Simulation summary

Q: What does HSE06 give for Hf2NbV5S12 (space group No. 1) (+1.2% (001) biaxial strain)?
A: The calculated E_g (direct) is 1.417 eV, the energy relative to the unstrained structure is 2.089 meV per atom and the average in-plane stress (tensile positive) is 1.349 GPa.

Task: estimate the PET-OMAD-S (machine-learned potential) result for Ga2SiTe (space group I-42d).
Answer: elastic modulus C44 35.61 GPa, ν_VRH 0.279, polycrystalline longitudinal sound velocity 4.247 km/s, polycrystalline transverse sound velocity 2.350 km/s and Debye temperature derived from elastic moduli 265.2 K

Task: estimate the r2SCAN result for chalcopyrite AgAlSe2 (+2% strain applied along the [001] axis).
Answer: calculated bandgap energy 1.77 eV
Experiment gives unstrained AgAlSe2 (chalcopyrite, I-42d) a band gap of 2.55 eV.

Task: estimate the r2SCAN+rVV10 result for Pb2Bi2STe4 (space group No. 160).
Answer: ρ 7.559 g cm⁻³, average nearest-neighbour interatomic distance 3.008 Å, a-axis lattice constant 4.365 Å, cell parameter along the c axis 54.92 Å and average of the 3 shortest interatomic distances from the Pb site 2.910 Å

Q: What does vdW-DF give for BaSr2MgO (space group P4/mmm)?
A: The average volume per atom is 32.2 Å³/atom.

Q: What does WC give for Ta2SiGe (space group No. 65)?
A: The density of states N(E) averaged over approximately E_F ± 0.2 eV is 0.427 states/eV per atom and the ⟨v_F⟩ is 7.300 10⁵ m/s.

Task: estimate the EAM (force field) result for NiCu2Al (space group No. 216).
Answer: lowest optical-branch frequency at the BZ center (negative for an imaginary mode) 168.8 cm^-1

Task: estimate the HSE06 result for Sr4GeS5 (space group I4) (at 2 GPa).
Answer: a-axis lattice constant 9.283 Å, cell parameter along the c axis 5.922 Å, ρ 3.797 g cm⁻³, average nearest-neighbour interatomic distance 2.793 Å, smallest first-neighbour distance of sulfur 2.363 Å and distance from sulfur to the furthest atom in its first coordination sphere 3.013 Å

Q: What does LDA give for Au2Al2SSe3 (space group No. 5)?
A: The ΔH_f is -0.49 eV/atom.

Task: estimate the HSE06 result for K2SnCl2I4 (space group No. 12).
Answer: calculated bandgap energy 1.73 eV

Task: estimate the HSE12s result for Zr2Hf2CoIrSi4 (space group No. 21) (constrained to the Zr2Ta2CoIrSi4 lattice).
Answer: density of states N(E) averaged over approximately E_F ± 0.2 eV 0.392 states/eV per atom, spin polarization near the Fermi level 12.86 % and maximum atom-resolved spin moment 1.946 Bohr magnetons

Q: What does r2SCAN give for LiSnF3 (space group No. 160) (remark: doubtful: two programs disagree under PBEsol)?
A: The a-axis lattice constant is 5.666 Å, the cell parameter along the c axis is 7.064 Å and the average of the 3 shortest interatomic distances from the Sn site is 2.151 Å.

Task: estimate the MVS result for ScZn2SbO6 (space group No. 146).
Answer: electron effective mass 0.34 m_0

Q: What does r2SCAN give for CaZn3SeTe3 (space group No. 160)?
A: The hole conductivity effective mass (directional harmonic mean) is 0.386 m_0.

Q: What does HSE06+D3(BJ) give for HfTi4S4Se6 (space group P3m1)?
A: The average volume per atom is 19.9 Å³/atom.

Q: What does PET-MAD-S 1.6+D3(BJ) (machine-learned potential) give for CsSnGaF6 (space group No. 1) (remark: doubtful: this method may have relaxed the cell to another structure than the given one; without LO-TO splitting)?
A: The highest Γ-point phonon frequency is 567 cm^-1.

Q: What does PET-MAD-S 1.6 (machine-learned potential) give for Ti3Ru2In3 (space group No. 189)?
A: The average volume per atom is 17.6 Å³/atom.

Q: What does r2SCAN give for ZnAlBO4 (space group I-4) (at 4 GPa)?
A: The lowest optical-branch frequency at the BZ center (negative for an imaginary mode) is 190.5 cm^-1, the ε_∞ (isotropic average) is 2.968, the zero-frequency electronic refractive index (directional average) is 1.723 and the refractive index difference n_e − n_o is -0.005.

Task: estimate the WC result for MgLi2SnSe3Te (space group No. 8).
Answer: electron effective mass 0.22 m_0

Q: What does HSE06 give for LaPtPb3 (space group I4mm)?
A: The ΔH_f is -0.48 eV/atom.

Task: estimate the LDA result for Rh (space group R-3m) (remark: without LO-TO splitting).
Answer: highest Γ-point phonon frequency 244 cm^-1

Q: What does vdW-DF-C09 give for Ir (space group No. 63)?
A: The density of states N(E) averaged over approximately E_F ± 0.4 eV is 1.207 states/eV per atom.

Task: estimate the r2SCAN+rVV10 result for InAuSn (space group No. 216) (constrained to the InNiSn lattice).
Answer: density of states N(E) averaged over approximately E_F ± 0.2 eV 0.228 states/eV per atom and ⟨v_F⟩ 11.87 10⁵ m/s

Task: estimate the PBEsol result for Na3H2F (space group I4/mmm).
Answer: calculated bandgap energy 3.70 eV